Calculated properties

formula & symmetry & system & theory & remark & result \\
\hline
monoclinic HfO2 & P21/c & La on Hf's site next to Nb on Hf's site, in its lowest form at each charge & hybrid DFT (HSE06) & the supercell may bias an open shell's anisotropy; not checked against measurements & dΔE_f/dε for (001) in-plane biaxial strain (positive in tension), q = -1, ε$_{F}$ = 0 at the VBM -259 meV/%; rate of change of formation energy with axial tensile strain, stress applied along [100] only, charge -1, electron chemical potential at the valence band maximum -114 meV/% \\
monoclinic ZrO2 & P21/c & Cl on O's site next to Sr on Zr's site, in its lowest form at each charge & DFT (r2SCAN) & the supercell may bias an open shell's anisotropy; unreliable, as a carrier is only weakly bound; not checked against measurements & dΔE_f/dε for (001) in-plane biaxial strain (positive in tension), q = -2, ε$_{F}$ = 0 at the VBM -514 meV/%; rate of change of formation energy with axial tensile strain, stress applied along [100] only, charge -2, electron chemical potential at the valence band maximum -156 meV/% \\
ordered Hf$_{0.5}$Zr$_{0.5}$O$_{2}$ & Pc & (Sr$_\text{Hf}$–Va$_\text{O}$) defect complex, alloy with ordered site occupancies, energetically preferred defect structure taken separately for each charge & hybrid DFT (HSE06) & the supercell may bias an open shell's anisotropy; not checked against measurements & dΔE_f/dε for (001) in-plane biaxial strain (positive in tension), q = -1, ε$_{F}$ = 0 at the VBM -143 meV/%; rate of change of formation energy with axial tensile strain, stress applied along [100] only, charge -1, electron chemical potential at the valence band maximum -32 meV/% \\
beta-Ga2O3 & C2/m & Ca on Ga's site next to Zn on Ga's site, in its lowest form at each charge & DD-r2SCAN & the supercell may bias an open shell's anisotropy; not checked against measurements & dΔE_f/dε for (001) in-plane biaxial strain (positive in tension), q = -1, ε$_{F}$ = 0 at the VBM -323 meV/%; rate of change of formation energy with axial tensile strain, stress applied along [100] only, charge -1, electron chemical potential at the valence band maximum -72 meV/% \\
cubic MgO & Fm$\bar{3}$m & (Li$_\text{Mg}$–Ti$_\text{Mg}$) defect complex, minimum-energy configuration at every charge state & hybrid DFT (HSE06) & the supercell may bias an open shell's anisotropy; not checked against measurements & (dE_f/dε_∥)_min over orientations, (001) biaxial strain, tension positive, q = -1, E$_{F}$ = E$_{VBM}$ -67 meV/%; largest (most positive) strain derivative of the formation energy among defect orientations, (001) biaxial tension, charge state -1, Fermi level at the valence band maximum -31 meV/%; rate of change of the formation energy with uniaxial-stress tensile strain along [110], q = -1, Fermi energy at the valence band edge, lowest value over orientations -32 meV/%; max. dE_f/dε over orientations (uniaxial stress ∥ [110], tensile ε > 0, q = -1, E$_{F}$ = E$_{VBM}$) -12 meV/% \\